First-principles data

Calculations on osmium at the silicon position (Os(Si)) in 4H-silicon carbide (minimum-energy configuration at every charge state) with DFT-HSE06 (remark: not checked against measurements) yield a lowest eigenvalue of the elastic dipole tensor in charge state 0 (positive for lattice expansion) of 8.6 eV, a middle principal value of the elastic dipole tensor P_ij at q = 0 (positive = expands the crystal) of 8.6 eV and a highest principal component of the elastic dipole tensor, P_max (charge state 0, positive for expansion of the host) of 9.1 eV.

With rev-vdW-DF2, we obtain for an isolated Ir adatom on the bare GaN(10-10) surface (remark: the same calculation in r2SCAN+rVV10 missed its lab check on metal adatoms) an energy of adsorption from the free atom (negative for stable adsorption) of -3.960 eV.

With DFT-r2SCAN, we obtain for the interstitial-interstitial N–O complex in copper dialuminide (space group I4/mcm, tetragonal) (structure: θ phase, supercell: 96 sites, pair distance: 4.93 Å, shared host neighbours: none, N coordination: 4 Al, O coordination: 4 Al) (remark: not checked against measurements) an E_b (positive if bound) of -0.041 eV.

With HSE06-D3//r2SCAN+rVV10, we obtain for MeSH adsorbed on hydroxylated monoclinic HfO2(-111), with 2.3 terminal OH and 2.3 bridging OH per nm² (intact molecule, surface coverage 0.76 nm^-2) (remark: not checked against measurements) an E_slab+ads − E_slab − E_ads,free of -1.11 eV.

With TASK on r2SCAN geometries, we obtain for 3C-SiC (space group F-43m) with 1.56% of the Si atoms replaced by Al (7.6×10²⁰ cm⁻³) (neutral dopants in a periodic supercell, undoped r2SCAN lattice parameters, without SOC) (remark: not checked against measurements) an ε_v − ε_F for the undoped host with a jellium background at matched hole concentration of 0.100 eV.

Calculations on the Ir(111) surface carrying 1.3 adsorbed fluorine atoms per nm², with no termination before adsorption (0.76 nm² surface cell) with r2SCAN+rVV10 yield a mean Bader charge before modification of surface Ir bonded to 1 F of the added atoms of -0.07 e, a mean Bader charge of surface Ir bonded to 1 added F, after modification of 0.34 e, an initial mean bond distance to back-bonded Ir neighbors, intact bonds, for surface Ir that takes up 1 added F of 2.699 Å and a mean Ir–Ir back-bond length after modification, intact back bonds of surface Ir bonded to 1 added F of 2.724 Å.

With RPBE//r2SCAN+rVV10, we obtain for the etch step (*Si)SiBr3 → *SiBr + SiBr2(g) (SiBr2 leaving; once the site has reacted with 2 HBr) on Si(100)-(2×1), with one H on each dimer atom (1.18 nm² cell) (remark: r2SCAN+rVV10 missed its lab check on desorption; may include the relief of strain in an etched pit) a reaction energy to separated products of 0.49 eV and an energy required to desorb the volatile reaction product of -0.18 eV.

Calculations on HF on clean β-Ga2O3(010) (coverage 0.73 per nm², reacted: split into F (on Ga) and H (on O), 1 F-H bond opened) with r2SCAN+rVV10 (remark: the surface is metastable, as it has a lower form) yield a net Bader charge on the adsorbate's original atoms of -0.15 e and a shift in the local vacuum level above the surface upon adsorption of -0.27 eV.

With LC-ωPBE-D3(BJ)/SMD//B3LYP-D4, we obtain for the reaction of the Ga2O3 model cluster Ga(OH)2(H2O)-OGa(OH)2(H2O) with HF2⁻ and NH4⁺ in water that breaks the Ga–O bond (microsolvated by 3 additional H2O, c(preassociated etchant) = 1 mol/L, entering ligand first adds to the metal center) (remark: this method missed its lab check; the change with temperature is unreliable; the metal has fewer neighbors than in many solids, so may react far more easily than its film; the metal may hold too few waters; ωB97M-V's barriers on metals are below measured ones; forms with a further bridge, which can be much lower, were left out) a log10 of the per-bond transition state theory rate in s⁻¹ at 80 °C with 1 M preformed etchant complex of 8.7.

Calculations on Si–O bond cleavage in SiH2(OSiH3)–OSiH3 (HSQ cluster model) by OH⁻ in aqueous solution (3 additional explicit water molecules, 1 M etchant, associative mechanism) with PBE0-D3(BJ)/SMD//B3LYP-D4 (remark: this method missed its lab check) yield a ΔG of the reactant complex vs. separated reactants (25 °C) of 37.7 kJ/mol, a Gibbs energy of activation for TS1 measured from the separated reactants (Si-O formation and H transfer, 25 °C) of 42.4 kJ/mol, a ΔG of the adduct intermediate with respect to the separate reactants at 25 °C of 4.7 kJ/mol, a ΔG of TS2 vs. separated reactants (Si–O cleavage, 25 °C) of 19.7 kJ/mol and a ΔG of the product complex vs. separated reactants (25 °C) of -10.5 kJ/mol.

With scalar-relativistic PBE0, we obtain for a pair of neutral Pd and La atoms in vacuum (lowest electronic state found, head-on collision, vs. center-of-mass energy) (remark: not checked against measurements) a turning-point distance for a collision energy of 1000 eV of 0.722 Å and a turning-point distance for a collision energy of 3000 eV of 0.524 Å.

Calculations on the gas-phase dissociation SiH3(NHtBu) → SiH3 + NHtBu with CCSD(T)//ωB97X-D3(BJ) (remark: not checked against measurements) yield a bond dissociation energy (BDE) at 0 K of 4.11 eV.

With DFT-HSE06, we obtain for missing O atom near the interface of amorphous Al2O3 with amorphous InGaZnO4 (z = 5.1 Å into a-InGaZnO4 (z = 0 at interface 1), bonding neighbors: 2 Ga, 2 Zn) (remark: one site in one model) a total spin magnetization in charge state +1 of 1 Bohr magnetons, a min. Ga-Zn distance across vacancy (charge state +1) of 2.63 Å and a Hirshfeld spin population of the most spin-polarized atom, Ga, charge state +1 of 0.24 Bohr magnetons.

Calculations on gaseous GeMeCl3 (name: trichloro(methyl)germane) with ωB97M-V//ωB97X-D3(BJ) yield a Cl(3p) character of the hole left by vertical ionisation of 65 %, a C(2p) character of the hole left by vertical ionisation of 27 % and an RMS radius of the orbital vacated by vertical ionization of 2.2 Å.

Calculations on a C atom (bonded to 2 H, C and S) of intact adsorbed EtSH on clean W(110) surface (at a coverage of 0.88/nm²) with r2SCAN on r2SCAN+rVV10 geometries (remark: at best metastable, as a reacted form is lower) yield a ground-state q_Bader(C) of -0.06 e, a Bader charge on C in the core-hole state, including the charge of the hole of -1.09 e and an adsorbate Bader electron gain in the core-hole state (overstates charge transfer) of 0.69.

Calculations on a Ga atom (bonded to 5 O at 1.89 to 1.99 Å) in a-InGaZnO4 (cooling rate 3 K/ps) (pristine, quenched model 8) with HSE06 on r2SCAN geometries (remark: such values missed their lab check; a learned potential made the glass) yield a ⁷¹Ga QCC (C_Q) of 4.4 MHz.

Calculations on the electron-attachment-induced fragmentation of vapor-phase SiCl2(NCO) into SiCl(NCO)⁻ and neutral Cl with r2SCAN-D4//ωB97X-D3(BJ) (remark: not checked against measurements) yield a thermochemical threshold E_th(0 K) of 1.81 eV.

With r2SCAN+rVV10, we obtain for wurtzite AlN with Ca on 25% of the cation sites and Ta on 12.5% of the cation sites (stress-free, one quasi-random Al30Ca12Ta6N48 cell) (remark: this method missed its lab check) a high-frequency relative permittivity ε_∞ perpendicular to c of 5.08 and a high-frequency relative permittivity ε_∞ along c of 5.27.

With DFT-PBEsol, we obtain for a single Ta adatom on monolayer h-BN (unreacted with the surface) (remark: the same calculation in r2SCAN+rVV10 missed its lab check) a binding energy relative to the free atom (positive = bound) of 0.96 eV.

Calculations on the recoil ejection of Al from the surface of clean Al(110) surface (outermost aluminum atom, bonded to 7 Al neighbors in the surface, launched outward along the normal with 4.102 eV, 0.90 nm² surface cell at 0 K, one trajectory) with r2SCAN molecular dynamics yield a force on aluminum directed back towards the surface at 9.73 fs of 1.12 eV/Å, a force on aluminum directed back towards the surface at 20.57 fs of 1.14 eV/Å, a force on aluminum directed back towards the surface at 30.44 fs of 1.00 eV/Å, a force on aluminum directed back towards the surface at 43.45 fs of 0.96 eV/Å, a force on aluminum directed back towards the surface at 58.16 fs of 0.98 eV/Å and a force on aluminum directed back towards the surface at 72.36 fs of 0.90 eV/Å.

With scalar-relativistic r2SCAN, we obtain for an isolated pair of neutral Al and Rh atoms (lowest electronic state found) an ε_HOMO(R = 1.1 Å) of -3.54 eV, an ε_HOMO(R = 1.2 Å) of -4.17 eV, an ε_HOMO(R = 1.3 Å) of -4.66 eV, an ε_HOMO(R = 1.4 Å) of -4.37 eV, an ε_HOMO(R = 1.5 Å) of -4.04 eV and an ε_HOMO(R = 1.6 Å) of -3.85 eV.

With r2SCAN+rVV10, we obtain for the reaction Ag* + Cl* + CH4(g) → Ag(CH3)* + HCl(g) at a top Ag atom (originally bonded to 4 Cl) on (100)-oriented AgCl surface (1.81 nm² surface cell) (remark: not checked against measurements; includes a rearrangement of the surface; the whole slab distorted, so it may not be the real surface) a ΔE_uptake of the ligand of 2.01 eV.

With transition-state theory on HSE06-D3(BJ)//r2SCAN+rVV10, we obtain for the reaction O-[C3H9Si]* + ZrCl4 → O-ZrCl3* + [C3H9Si]Cl at a full inhibitor layer of (dimethylamino)trimethylsilane (bound by SiMe3(NMe2) + H* → SiC3H9* + C2H7N; 2.8 per nm²) on amorphous SiO2 with 4.1 OH/nm² (cell footprint 1.45 nm², gas pressure set to 10 Pa) (remark: not checked against measurements; one patch of a glass that a learned potential made; the slab has a lower form; with estimated vibrations) a log10 of the site-normalized net reaction rate in s⁻¹ at 150 °C, with competing channels neglected of -14.6, a log10 of the site-normalized net reaction rate in s⁻¹ at 250 °C, with competing channels neglected of -12.1 and a log10 of the site-normalized net reaction rate in s⁻¹ at 350 °C, with competing channels neglected of -10.4.

Calculations on substitutional zinc (Zn(C)) in diamond (carbon) (minimum-energy configuration at every charge state) with DFT-HSE06 yield an E_f(strained) − E_f(unstrained) for q = -2 at E_F = E_VBM, hydrostatic ΔV/V_0 = -1.5% of 469 meV, an E_f(strained) − E_f(unstrained) for q = -2 at E_F = E_VBM, hydrostatic ΔV/V_0 = +1.5% of -460 meV, a change in defect formation energy at -2% biaxial strain in the (001) plane, most favorable orientation, charge state -2, Fermi level at the VBM of 808 meV, a change in defect formation energy at +2% biaxial strain in the (001) plane, most favorable orientation, charge state -2, Fermi level at the VBM of -1588 meV, a strain-induced shift in formation energy for the lowest-energy defect orientation, uniaxial stress along [110], -1% strain, q = -2, E_F = E_VBM of 164 meV and a strain-induced shift in formation energy for the lowest-energy defect orientation, uniaxial stress along [110], +1% strain, q = -2, E_F = E_VBM of -396 meV.

Calculations on a wurtzite GaN(0001) capacitor with shorted MoSi2(110) electrodes (8 cation planes thick, tetragonal MoSi2 strained to fit the film, single domain) with r2SCAN+rVV10 (remark: not checked against measurements) yield an average out-of-plane polar displacement of cations relative to anions in the bulk of 0.64 Å.

With harmonic transition-state theory on optB88-vdW//rev-vdW-DF2, we obtain for HCl* dissociation into Cl* and H* on C-covered Mo(110) (5.3 C atoms nm⁻²) (surface cell area 1.12 nm²) (remark: the same calculation in rev-vdW-DF2 missed its lab check on clean surfaces' barriers; the layer has a lower arrangement that the search missed; any barrier to entering the layer is left out; the saddle is mainly another motion than the bond's breaking) a base-10 logarithm of the reaction probability per incident gas molecule at 300 °C, if not blocked by the layer of 0.0.

Calculations on a C atom (in C6H6N; bonded to H and 2 C, and to Co of the surface; one of 2 alike) of the adsorbed product of the step aniline → NHPh* + H* (aniline dissociates at a bond to H) on clean Co(0001) surface (at a coverage of 1.19/nm²) with RPBE ΔSCF on r2SCAN+rVV10 geometries (remark: not checked against measurements; the product may have lower forms) yield a C 1s BE shift from C coordinated to H and 2 C in gaseous aniline (bonds to heavy atoms 1.39 and 1.40 Å), aligned to the vacuum level by adding the WF of the adsorbate-free surface of -0.66 eV.

With LC-ωPBE-D3(BJ)/SMD//B3LYP-D4, we obtain for the aqueous cleavage of the Si-O bond of Si(OH)3-OSi(OH)3 (a cluster model of SiO2) by water (helped by NH4⁺) (3 additional explicit H₂O, etchant at 1 mol L⁻¹, alternative pathway (associative) rather than the lowest found) (remark: this method missed its lab check) an effective activation Gibbs energy at 25 °C (maximum rise above the lowest preceding minimum, reactants included) of 90.9 kJ/mol.

With B2GP-PLYP-D3(BJ)//ωB97X-D3(BJ), we obtain for the reaction Rh(CO)3(NO)(g) + e⁻ → Rh(CO)3⁺(g) + NO⁻(g) + e⁻ (remark: not checked against measurements) a thermochemical threshold E_th(0 K) of 9.88 eV.

Calculations on RhBe (space group Pm-3m, cubic) with r2SCAN + Boltzmann transport (remark: this method missed its lab check) yield a carrier mean free path of the electrons at 295 K, as the ρλ product over the electron-phonon resistivity of 9.16 nm and an electronic mean free path at 295 K, weighted by contribution to the current of 9.91 nm.

Calculations on a nitrogen interstitial defect (N(i)) in HZO (space group Pc, monoclinic) (polar orthorhombic phase, Hf and Zr in alternate (001) planes, charge 0, spin 1/2, about C1 symmetry, nucleus: N with 1 O at 1.34 Å, 1 Hf at 2.11 Å and 2 Zr at 2.12 to 2.89 Å, part of the defect and with the most spin) with DFT-HSE06 yield a PAW-sphere p spin population of the atom of 0.477 electrons.

With ωB97M(2) with measured sublimation enthalpies and rev-vdW-DF2's formation energy of the solid, we obtain for the reaction W((CH3)3CN)2(N(CH3)2)2(g) + 4 SiH3Cl(g) → WSi2(s) + 2 CH3C(CH2)CH3(g) + 2 CH3NCH2(g) + 2 SiCl2(g) + 5 H2(g) + 2 NH3(g) (remark: the same calculation in ωB97M-V missed its lab check) a Δ_rH(298 K) of 4.36 eV.